Cd2 Sn1 Te5 Zn2 (Cm, #8), Cm order with 53% unlike pairs by HSE06 (remark: doubtful: the cells may differ in a second way, such as a distortion that only some of them made, so their differences needn't come from the stated change) -> calculated electronic band gap 1.28 eV
ordered Ga$_{0.875}$Al$_{0.125}$Se$_{0.625}$S$_{0.375}$ (P3m1, #156), +1.5% biaxial strain in the (0001) plane by HSE06+D3 -> calculated electronic band gap 1.90 eV
ordered Ge$_{0.5625}$Si$_{0.4375}$ (P3m1, #156) by HSE12s -> calculated electronic band gap 0.82 eV
Co1 Ga2 Ni1 Zr8 (P422, #89) by v2-sregTM -> calculated electronic band gap 0.00 eV
Nb2Pt5Al (Pmmm) by PBEsol -> calculated electronic band gap 0.00 eV
Pb2 Se1 Sr1 Te2 (Immm, #71) by HSE06 -> calculated electronic band gap 1.61 eV
As2 La2 Pt1 (P6$_3$/mmc, #194), +3% biaxial strain in the (0001) plane, other dimensions held by r²SCAN -> calculated electronic band gap 0.00 eV
AlN (Fm-3m), +1.5% uniaxial strain along [001], other dimensions held by rVV10 -> calculated electronic band gap 3.94 eV; vs experimental value: unstrained AlN (wurtzite, P63mc): band gap 6.2 eV (300 K, direct)
Bi1 Cl6 K1 Mg1 (P312, #149), at 3 GPa by HSE06 -> calculated electronic band gap 4.95 eV
Pb3 S6 Sn1 Zn2 (P3m1, #156), on the lattice of Cd2Pb3SnS6 by vdW-DF2 -> calculated electronic band gap 0.53 eV
Al1 Ru3 Sn1 Y1 (P6$_3$/mmc, #194), +2.4% biaxial strain in the (0001) plane by PBEsol -> calculated electronic band gap 0.00 eV
Cu1 Mn4 Te8 (F$\bar{4}$3m, #216) by HSE03 -> calculated electronic band gap 0.00 eV
LaZnSn2 (P21/m), on the lattice of LaZnGe2 by SOGGA -> calculated electronic band gap 0.00 eV
C$_{27}$H$_{22}$N$_2$O (P$\bar{1}$, #2), at 1 GPa by HSE06+D3(BJ) -> calculated electronic band gap 2.55 eV
As2 Au1 Cu1 Sr4 (P4/mmm, #123) by mBJ -> calculated electronic band gap 0.30 eV
Ca2 Mo1 O8 Se1 (I$\bar{4}$, #82) by DD-RSH-CAM -> calculated electronic band gap 7.25 eV
Ba1 Fe1 La1 Mg2 (Imma, #74), C2/m order by PBEsol -> calculated electronic band gap 0.00 eV
C$_{12}$H$_{10}$I$_2$ZnN$_2$O$_4$ (P$\bar{1}$, #2) by DD-RSH-CAM -> calculated electronic band gap 4.00 eV
Au3 Cs1 Rb2 Sb2 (R$\bar{3}$m, #166), on the lattice of CsK2Au3Sb2 by HSE12 -> calculated electronic band gap 1.71 eV
C40 TiSi2 (P6222), at 3 GPa by LDA -> calculated electronic band gap 0.00 eV; vs experimental value: TiSi2 (face-centred orthorhombic, Fddd) at ambient pressure: band gap 0 eV (a metal, no gap)
Ag1 As1 Sn1 (R$\bar{3}$m, #166) by r²SCAN+rVV10 -> calculated electronic band gap 0.00 eV
Ag2 Co2 Cu1 (I4mm, #107) by AM05 -> calculated electronic band gap 0.00 eV
Al5 Co2 Ni2 Pt1 (C2/m, #12) by PBEsol -> calculated electronic band gap 0.00 eV
Ag1 B1 Ge4 N4 (P$\bar{4}$3m, #215) by HSE06 -> calculated electronic band gap 2.17 eV